Computed values

r2SCAN+rVV10 predicts that the band of the Si-O stretch of OH bonded to Si (3 modes per cell) at the reacting site after the step Si-O-H* + HfCl4 → Si-O-HfCl3* + HCl (earlier: SiCl4 binds at O-H and loses Cl as HCl, then H2O replaces the grafted group's Cl with OH, releasing HCl (three times)) on α-cristobalite SiO2(101) with 4.9 single silanols per nm² (1.6 nm² cell) (remark: not checked against measurements; the product may have lower forms) has an IR intensity per cell with the field normal to the surface of 200 km/mol.

r2SCAN+rVV10 on rev-vdW-DF2 geometries predicts that an ordered monolayer of the phosphonic acid C12H24F3O3P (R-PO(OH)2 → RPO3H* + ½ H2, R = 12,12,12-trifluorododecyl) on Ag(111) (clean surface) (coverage 4.63 molecules nm⁻², 1 per surface cell) (remark: not checked against measurements) has a reaction energy per molecule relative to the uncoated surface and gas-phase molecules (negative = favorable) of -2.39 eV and a bare-substrate work function of 4.53 eV.

PBEsol ΔSCF on r2SCAN+rVV10 geometries gives a C atom (in C4H10AlO; bonded to 3 H and Al) of the adsorbed product of the step O-H* + AlMe2(OiPr) → O-AlMe(OiPr)* + CH4 on amorphous Ta2O5 with a surface OH density of 4.7 nm⁻² (θ = 0.79 nm⁻²) (remark: its lab check passed, but had no case like this; one small patch, and a learned potential made the glass; the surface is metastable, as it has a lower form; the product may have lower forms) a C 1s core-level binding energy (CLBE, from the surface's pre-adsorption vacuum level, aligned to one measured peak) of 288.00 eV.

binary-encounter-Bethe (BEB) theory on Hartree-Fock orbitals with an ωB97M-V threshold predicts that gaseous RuCl3 (name: ruthenium trichloride) (remark: not checked against measurements) has an electron-impact ionisation rate coefficient for Maxwellian electrons at kT = 2 eV of 1.8e-16 m³/s and an electron-impact ionisation rate coefficient for Maxwellian electrons at kT = 3 eV of 1.9e-15 m³/s.

r2SCAN+rVV10 gives the reaction Se-Se + HCl → Se-Cl + H-Se of one molecule with one Se-Se bond in amorphous-phase As2Se3 (averaged over 2 representative bonds) (remark: this method missed its lab check on reaction energies; a learned potential made the glass; many such bonds gave no path; includes a settling of the glass itself; at some sites it includes a settling of the glass itself) an energy of reaction from the separated gas molecule and glass, negative when energetically favored of 0.63 eV.

r2SCAN molecular dynamics gives one impact of a neutral 25 eV Br atom on Br-Si(100)(2×1) with one Si-Br bond on each dimer atom (incident along the surface normal, aim point 0.1 Å from the topmost Si, trajectory 0.77 Å from Br (2.1 Å above the top) and 0.10 Å from a top Si, T = 0 K, depth measured down from the topmost host atom (negative above)) (remark: one trajectory, not a mean) a kinetic energy carried by the projectile 1.2 fs into the trajectory of 25.22 eV, a kinetic energy carried by the projectile 9.2 fs into the trajectory of 25.25 eV, a kinetic energy carried by the projectile 17.3 fs into the trajectory of 25.24 eV, a kinetic energy carried by the projectile 25.4 fs into the trajectory of 24.08 eV, a kinetic energy carried by the projectile 34.2 fs into the trajectory of 15.34 eV and a kinetic energy carried by the projectile 37.3 fs into the trajectory of 10.57 eV.

r2SCAN meta-GGA predicts that the Si–H complex (Si_Hf–H_i) in monoclinic hafnium(IV) oxide (spin-polarized, total moment 1 μB at charge state 0 and 0 μB at charge state -1) (remark: one charge is never the lowest (negative U)) has a mass-weighted displacement ΔQ between charge states 0 and -1 of 2.78 amu^½ Å and a largest atom displacement on changing charge state, 0/-1 of 1.02 Å.

HSE06 hybrid DFT predicts that the Zr–O complex (Zr_La–O_i) in hexagonal lanthanum sesquioxide (charge +2, spin 1/2, about C1 symmetry, nucleus: O with 4 La at 2.36 to 2.45 Å, 3.78 Å from the atom with the most spin) has a ¹⁷O A-tensor eigenvalue of smallest magnitude of 0.14 MHz, a ¹⁷O principal hyperfine coupling constant (middle by magnitude) of 0.21 MHz, an oxygen-17 hyperfine interaction tensor eigenvalue farthest from zero of -11.2 MHz and a core correction A1c to the ¹⁷O Fermi-contact hyperfine coupling of 3.15 MHz.

detailed balance with unit sticking on r2SCAN+rVV10//rev-vdW-DF2 predicts that SiBr2(ads) on the mixed Mo–Si termination of tetragonal MoSi2(110) (remark: the same calculation in rev-vdW-DF2 missed its lab check on binding energies; some starts fell apart, so it may be short-lived) has a log10(k_des/s⁻¹) at 200 °C of -16.1, a log10(k_des/s⁻¹) at 300 °C of -10.4 and a log10(k_des/s⁻¹) at 400 °C of -6.4.

rev-vdW-DF2 predicts that I* on Si-terminated TaSi2(10-12) pre-covered with 7.9 Si nm⁻² (1.53 nm² of surface per periodic cell) (remark: this method missed its lab check on clean surfaces; the surface itself rearranges) has a chemisorption or physisorption energy (negative if bound) of -2.45 eV and a coverage-induced change in adsorption energy from the clean surface (positive if weaker) of 0.33 eV.

HSE06 ΔSCF on r2SCAN geometries predicts that Ta on Zr's site next to a vacancy of Zr in monoclinic ZrO2 (P21/c) (charge -3, atom: O with 2 Zr at 1.93 to 2.01 Å, 2.1 Å from the defect) (remark: such values missed their lab check) has an O 1s BE shift referenced to the same crystallographic site in the pristine host of -1.41 eV and an O 1s core-level shift with respect to the site-averaged pristine bulk value of -1.66 eV.

BEEF-vdW on rev-vdW-DF2 geometries gives an ordered monolayer of the carboxylic acid C7H5F9O2 (R-COOH → RCOO* + ½ H2, R = 1H,1H,2H,2H-perfluorohexyl) on Mo(110) (clean surface) (coverage 2.38 molecules nm⁻², 1 per surface cell) (remark: not checked against measurements; a carboxylate has bent over, and binds through its carbon too) a reaction energy per molecule relative to the uncoated surface and gas-phase molecules (negative = favorable) of -2.30 eV.